Computed values

When the NH2O⁻-induced splitting of the Si–N bond of the water-solvated silicon nitride cluster Si(OH)3-NHSiH3 (explicit solvation by 3 further H2O, 1 mol dm⁻³ etchant, by an associative mechanism) is calculated with ωB97M-V/SMD//B3LYP-D4 (remark: this method missed its lab check), the electronic complexation energy (reactant complex minus separated reactants) is -89.6 kJ/mol, the ΔE_elec of TS1 (Si-O formation) vs. separated reactants is -51.9 kJ/mol, the ΔE_elec of the first intermediate (adduct) vs. separated reactants is -82.0 kJ/mol, the electronic energy of the second saddle point (H transfer) relative to the separated-reactant asymptote is -37.5 kJ/mol, the electronic energy of the second intermediate (adduct) relative to the isolated reactants is -44.2 kJ/mol and the electronic energy at the third saddle point (breaking Si···N bond, transfer of H) with the separated reactants taken as zero is -42.3 kJ/mol. We ran LAK with a full core hole on r2SCAN geometries on an O atom (neighbours Ga at 1.82 Å (which has 4 O), Ga at 1.91 Å (5 O), In at 2.15 Å (6 O)) in amorphous In-Ga oxide (In:Ga = 3:1) (defect-free, quenched sample 4, 1 eV broadening, energy scale calibrated to ZnO's measured peak) (remark: such values missed their lab check; a learned potential made the glass) and found that its oxygen K-edge photoabsorption onset (defined by σ reaching 0.25 Mb) is 532.44 eV, its O K-edge XAS centroid (528–548 eV) is 538.70 eV, its O K-edge NEXAFS peak position (1st of 2) is 534.4 eV and its O K-edge XAS peak position (peak 2 of 2) is 537.8 eV. We ran HSE06 on r2SCAN geometries on an O atom (bonded to 1 In, 1 Ga and 2 Zn; 3.96 Å from the defect) at an O vacancy holding one H (charge +1; as H on metal; the missing O was bonded to 1 In, 1 Ga and 2 Zn; nearest metals Zn at 2.1 Å, Ga at 2.1 Å, In at 2.1 Å, Zn at 2.3 Å and Zn at 3.3 Å) in amorphous InGaZnO4 (remark: such values missed their lab check; a learned potential made the glass) and found that its ¹⁷O quadrupole coupling constant (C_Q) is -2.57 MHz. We ran r²SCAN on the Σ61 (650)[001] symmetric tilt grain boundary in fcc Rh (remark: not checked against measurements; a lower structure may exist; may depend on the cell's size) and found that its work of separation from the relaxed surface energies of the pristine crystal is 4.26 J m⁻². We ran r²SCAN on Ru migration by the vacancy mechanism in MoC (P-6m2) (on C's site, paired with a vacancy of C) (remark: not checked against measurements; may not be converged with the cell's size; the host rearranges differently round the pair and the lone vacancy) and found that its binding energy of the solute–vacancy pair (positive values mean binding) is 1.38 eV. When the point defect Mg_Si in 4H-silicon carbide (4H polytype, charge -2, C3v symmetry, atom: the defect's Mg, with 4 C as neighbours) is calculated with r²SCAN, the largest principal self-force constant with all other atoms frozen is 14.9 eV/Å², the on-site IFC (intermediate axis, other atoms fixed) is 14.8 eV/Å² and the minimum principal value of the onsite force-constant tensor Φii (all other atoms clamped) is 13.3 eV/Å². We ran HISS on V_O with NH added, near the amorphous Al2O3/amorphous InGaZnO4 interface (0.7 Å into the a-InGaZnO4 from interface 2) (remark: one site in one model; not checked against measurements) and found that its E_bind (>0 = bound) relative to free NH•, charge +1 before and after is 4.64 eV and its E_bind (>0 = bound) relative to free NH•, charge 0 before and after is 5.75 eV. When Rh(CH3CH(CH2)CH3)(CO)2 adsorbed on RhAl(110) terminated by both Al and Rh atoms is calculated with rev-vdW-DF2, the net QTAIM charge on the adsorbate is -1.05 e, the Δφ on adsorption at 1.01 nm² per adsorbate is -0.03 eV and the highest harmonic vibrational frequency of the adsorbate is 3046 cm-1. We ran ωB97X-D3(BJ) on gaseous MoSCl (name: chlorosulfidomolybdenum) and found that its ω_1 (harmonic, 3 modes in ascending order) is 85 cm-1, its ω_2 (harmonic, 3 modes in ascending order) is 396 cm-1 and its ω_3 (harmonic, 3 modes in ascending order) is 584 cm-1. When the second intermediate in the aqueous cleavage of the Si-N bond of Si(NH2)3-N(CH3)SiH3 (a cluster model of SiCN) by water (helped by H3PO4) (3 further explicit waters, etchant at 1 mol/L, associative path; at this point: adduct) is calculated with ωB97M-V/SMD//B3LYP-D4, the bond order (Wiberg) of the Si–N linkage to the departing fragment is 0.73, the IAO-derived charge of the silicon center is 1.74 e, the net atomic charge of the leaving N from IAO population analysis is -1.02 e and the bond order (Wiberg) of the new Si–O linkage is 0.66. When HfO2:Y,Ta (6.25 and 6.25 cat%, respectively) in the monoclinic P21/c phase (relaxed lattice parameters and positions (zero stress), one Hf28Y2Ta2O64 SQS, no configurational averaging) is calculated with HSE (remark: not checked against measurements), the smallest pseudocubic lattice constant is 5.137 Å, the intermediate-length cell edge in the pseudocubic setting is 5.182 Å and the long-axis lattice parameter of the pseudocubic cell is 5.311 Å. We ran ωB97M-V//r2SCAN+rVV10 on SiHCl3 adsorbate on a bare α-Al2O3(0001) slab (coverage 0.73 per nm², reacted: split into SiHCl2 (on Al and O) and Cl (on Al), 1 Si-Cl bond opened) (remark: not checked against measurements; other products may be lower) and found that its reactive adsorption energy from the gas (negative if exothermic) is -2.09 eV. When the cleavage of the Si–N bond of the silicon nitride cluster model Si(NHSiH3)F2-NHSiH3 by H3PO4 in aqueous solution (with 3 extra explicit water molecules and 1 M etchant, via an associative route other than the lowest route identified) is calculated with r2SCAN-D4/SMD//B3LYP-D4 (remark: this method missed its lab check; ωB97M-V's Si-N barriers are far below those from measured etch rates), the largest free energy barrier at 25 °C measured from the reactants or any preceding minimum is 29.1 kJ/mol. When H2 adsorbed on the (111) face of iridium with an existing adlayer of 2.5 EtCp/nm² (1.61 nm² surface supercell) is calculated with rev-vdW-DF2 (remark: it may split as it lands), the net QTAIM charge on the adsorbate is -0.01 e, the change in work function due to adsorption is 0.03 eV and the highest harmonic vibrational frequency of the adsorbate is 4223 cm-1. When CH2CCHCCH on the mixed aluminum/cobalt-terminated CoAl (110) surface is calculated with detailed balance with unit sticking on optB88-vdW//rev-vdW-DF2 (remark: the same calculation in rev-vdW-DF2 missed its lab check on binding energies), the log10(kd/s⁻¹) for desorption at 200 °C is -24.1, the log10(kd/s⁻¹) for desorption at 300 °C is -16.4 and the log10(kd/s⁻¹) for desorption at 400 °C is -11.1. We ran r2SCAN+rVV10 on the reaction SiCl2(g) + H* → SiHCl2* (insertion in a surface bond) at a surface Si atom on H-covered Si(001)-2×1, with one P atom just under the site (2.36 nm² cell) (remark: not checked against measurements) and found that its energy of adsorption before reaction, with negative values for bound states is -0.61 eV. When the gas-phase dissociative electron attachment e⁻ + GaMe2(NMe3) → GaMe(NMe3) + CH3⁻ is calculated with r2SCAN-D4//ωB97X-D3(BJ) (remark: not checked against measurements), the Eth (thermochemical, 0 K) is 1.82 eV. When a free-standing (001) slab of monoclinic (P21/c) ZrO2 with 2 cation layers (clean slab) is calculated with one-shot HSE06 on r2SCAN+rVV10 orbitals and geometries (remark: not checked against measurements; it may have no barrier to the lower form; only metastable), the surface energy σ (mean of both faces) is 1.70 J m⁻² and the relative energy ΔE referenced to monoclinic P21/c bulk is 1422.1 meV per cation. We ran G0W0@r2SCAN + r2SCAN relaxation energies on the point defect S_C in B4C (boron carbide) (Cm) (2a site, CN = 6 (B), d_avg = 1.74 Å) (remark: the host's gap may be too narrow; not converged with the cell's size; not checked against measurements) and found that its charge-state transition level (2+/0) referenced to the VBM is 1.86 eV, its charge-state transition level (0/-) referenced to the VBM is 3.12 eV and its charge-state transition level (-/2-) referenced to the VBM is 3.38 eV. When an O atom (bonded to 4 In; 2.58 Å from the defect) at an O vacancy (charge +2; the missing O was bonded to 3 In; nearest metals In at 2.2 Å, In at 2.4 Å, In at 2.6 Å, In at 3.2 Å and Zn at 3.3 Å) in In-Zn-O in the amorphous phase (In:Zn at. ratio 2:1) is calculated with HSE06 on r2SCAN geometries (remark: such values missed their lab check; a learned potential made the glass; the sign means little, as η is near 1), the ¹⁷O quadrupole coupling constant (C_Q) is 2.88 MHz. When the second transition state in the aqueous oxidation of the In-P bond of In(OH)2(H2O)-PH2 (a cluster model of InP) by H2O2 (3 further explicit waters, etchant at 1 mol/L, multistep oxidation; at this point: 2 H transfers) is calculated with B3LYP-D4/C-PCM, the indium–phosphorus separation along the bond to the leaving group is 2.571 Å and the absolute value of the imaginary frequency is 595 cm-1. We ran rev-vdW-DF2 on NH adsorbed on Mo/N-terminated β-Mo2N(001) and found that its shortest N–Mo bond length between adsorbate and surface is 2.23 Å and its N–H bond distance in the adsorbate is 1.03 Å. When Zr_Ag at the (111) intrinsic stacking fault in Ag (elemental silver) (Fm-3m) is calculated with PBEsol on rescaled r2SCAN geometries (VASP) (remark: not checked against measurements), the E_seg at the site nearest the fault plane, negative for binding is 0.031 eV and the ΔE_seg (most favorable site near the fault, negative = segregation favored) is 0.004 eV. We ran ωB97M(2)//PBE0-D3(BJ) on the gas-phase reaction GeH3(iBu) → GeH4 + Me2C=CH2 (remark: not checked against measurements) and found that its enthalpy change of the reaction at 298 K is 92.0 kJ/mol. When planar-constrained hexagonal h-Al0.75Sc0.25N with 16.7% of the cations replaced by Y (-1% biaxial strain relative to the wurtzite phase's (0001) plane, one Al28Sc12Y8N48 SQS cell) is calculated with r2SCAN+rVV10, the volume per cation site is 22.34 Å3, the c/a is 1.413 and the mean biaxial stress (tension positive) is -23.8 GPa. We ran RPBE on the titanium vacancy on the silicon/titanium-terminated (130) face of C49-type TiSi2 (most stable termination, unreconstructed) (remark: the same calculation in r2SCAN missed its lab check on pure metals' adatoms; its lowest form is Si vacancy plus Ti vacancy plus Si adatom; a lower path may exist; uses lower magnetic states in which it wasn't relaxed; this ideal face wouldn't be stable in equilibrium) and found that its Em (∥ [001]) is 1.76 eV, its effective diffusion barrier along [001], formation energy plus migration barrier, stoichiometric crystal at 300 °C is 1.96 eV, its Em along [001] (from the lowest metastable state on the path) is 1.53 eV, its E‡ for migration parallel to [001], relative to the unreconstructed defect configuration is 1.76 eV, its diffusion barrier Em perpendicular to [001] is 3.44 eV and its activation energy for diffusion perpendicular to [001] (formation + migration), stoichiometric crystal at 300 °C is 3.64 eV. When Heusler LiAg2In is calculated with HSE (remark: not checked against measurements), the total Fermi surface area, summed over both spins is 32.2 Å⁻², the vF (Fermi-surface average) is 14.7 ×10⁵ m/s and the density of states at the Fermi level is 0.246 states/(eV atom). We ran rev-vdW-DF2 on a parallel bilayer of PtSe2 on HfSe2 in AbC CaB stacking (site letters run upward, cations lowercase and anions uppercase, layers constrained to equal in-plane lattice constants) (remark: not checked against measurements) and found that its dipole potential step (upper vacuum relative to lower vacuum) is 75.1 mV. We ran ωB97M-V//ωB97X-D3(BJ) on the gas-phase dissociation CH2I⁺ → CH2⁺ + I (remark: not checked against measurements) and found that its E_diss at 0 K is 4.66 eV. When substitutional Al on the Pd sublattice paired with a single Pd vacancy in PdAl (P2_13) is calculated with r²SCAN (remark: not checked against measurements), the binding energy Eb (energy cost of separating the pair) for Pd vacancy and Al on Pd's site is 0.09 eV. We ran HSE on V_O near the SiO2/GaN interface on the polar faces of GaN (interface 2 between GaN (N face, (000-1)) and amorphous SiO2, 5.9 Å into the SiO2, 2 Si nearest neighbours, EF at VBM (GaN), with respect to O2 molecules) (remark: one site in one model; not checked against measurements) and found that its ΔHf (q = 0) is 5.70 eV. We ran LDA on r2SCAN+rVV10 geometries on Al dopant on the Zn sublattice at the (10-10)-plane 180° domain wall in wurtzite ZnO (zigzag inversion domain wall IDB*, defect charge +1, one defect in every 201 Å² of wall plane) (remark: not checked against measurements; uncorrected for its images' field, which can attract the wall) and found that its defect–domain-wall binding energy (positive = attractive) is 0.119 eV and its magnitude of ΔE between the domains on either side of the wall is 0.003 eV.